Calculated properties

[DFT-r2SCAN] ordered Sn₀.₅Si₀.₅C in P3m1, neutral Sn(Si) (site 1 of 2), 32-atom supercell, elemental reference states (remark: doubtful: it includes the strain energy of another functional's geometry): E_f = 1.74 eV